DFT results

[DFT-PBEsol] a 6-atom Sn cluster on Ir(111), lowest form found, unreacted with the surface (remark: the same calculation in r2SCAN+rVV10 missed its lab check; a larger cell may hold a lower, longer shape; the program warned about an electronic state): cluster binding energy per atom with respect to atoms in vacuum (> 0 if bound) = 5.01 eV
[DFT-PBEsol] 5-atom niobium cluster supported on the bare (10-10) surface of wurtzite ZnO, lowest form found, unreacted with the surface (remark: the same calculation in r2SCAN+rVV10 missed its lab check; a larger cell may hold a lower, longer shape; rests on an intact structure that is metastable against reacting with the surface; the program warned about an electronic state): cluster binding energy per atom with respect to atoms in vacuum (> 0 if bound) = 5.78 eV
[DFT-PBEsol] Nb_4 cluster on TiN(111) with O at 100% of the next-layer N sites, lowest form found, unreacted with the surface (remark: the same calculation in r2SCAN+rVV10 missed its lab check; rests on an intact structure that is metastable against reacting with the surface; the program warned about an electronic state; an idealized termination): cluster binding energy per atom with respect to atoms in vacuum (> 0 if bound) = 5.92 eV
[DFT-PBEsol] Sb_4 on clean Ge(100)-p(2×2) with buckled dimers, lowest form found, unreacted with the surface (remark: the same calculation in r2SCAN+rVV10 missed its lab check): cluster binding energy per atom with respect to atoms in vacuum (> 0 if bound) = 3.43 eV, E_2 + E_2 − EN (adsorbed clusters, N the total number of atoms) = -0.16 eV
[DFT-PBEsol] 3-atom Pt nanocluster on Mo(110) with O occupying threefold hollows in a (2×1) superstructure at 50% of a monolayer, lowest form found, including any reaction with the surface (remark: the same calculation in r2SCAN+rVV10 missed its lab check; it reacts with the surface, and a lower structure may well be missing; the program warned about an electronic state): cluster binding energy per atom with respect to atoms in vacuum (> 0 if bound) = 6.41 eV